{"compound": "Cd2Sn2AsP3", "space_group": "C2", "method": "derived from HSE06, and from the study of doping limits (r²SCAN, against HSE06's band edges)", "energy difference between the n-type and p-type doping limits [eV]": 1.29}